Computed values

crystal, symmetry, case, functional, result
La4O8Pd3, I4/mmm, +0.8% biaxial strain in the (001) plane, TM, density of states within about 0.4 eV of the Fermi level 0.156 states/eV per atom
CuSe4W, P2/c, -, mTASK, density of states within about 0.4 eV of the Fermi level 0.509 states/eV per atom
NiRu3Cu8, P-3m1, on the lattice of Co3NiCu8, WC, density of states within about 0.4 eV of the Fermi level 0.670 states/eV per atom
BiO12Y6, R-3, -1.6% uniaxial strain along [0001], HSE06 hybrid DFT, "density of states within about 0.4 eV of the Fermi level 0.464 states/eV per atom; energy relative to the unstrained cell 2.438 meV/atom; uniaxial stress, positive in tension -3.540 GPa"